Compound; Symmetry; Theory; Softest optical mode frequency at q = 0 (negative if unstable) [cm-1]
RuWMo2; Fm-3m; DFT (PBEsol); -58.33